crystal & symmetry & case & theory & result \\
\hline
AlB2-type scandium diboride & - & -1% axial strain in the [11-20] direction & LDA & D(E) averaged from about 0.2 eV below to about 0.2 eV above E_F 0.312 states/eV per atom; avg. Fermi velocity v_F 5.991 10⁵ m/s \\
Ru2IrAg & Pmm2 & - & PBEsol & length of lattice vector a 2.713 angstrom; lattice parameter b 17.71 angstrom; lattice parameter c 4.770 angstrom; ρ_calc 14.56 g/cm3; mean nearest-neighbour distance 2.634 angstrom; minimum distance from Ru to its nearest neighbors 2.581 angstrom \\